DFT results

## bare, distorted (100) surface of cubic TaN, surface Ta atom (bonded to 5 N, and to C of the adsorbate; 0.6 Å below the adsorbate-free surface's top heavy atom; one of 2 alike) beside reacted CF2 (split into C (on N and Ta) and 2 × F (on Ta)), adsorbed at an areal density of 0.65/nm²
r2SCAN ΔSCF on r2SCAN+rVV10 geometries results
remark: its lab check passed, but had no case like this; the thin slab distorts; the surface is metastable, as it has a lower form; the slab is probably too thin, so it may be 0.4 eV off; other products may be lower
core-level Ta 4f7/2 binding-energy shift (relative to the substrate's own line): 0.03 eV
initial-state part of the Ta 4f7/2 shift (relative to the substrate's own line): -0.14 eV
final-state (screening) part of the Ta 4f7/2 shift (relative to the substrate's own line): 0.17 eV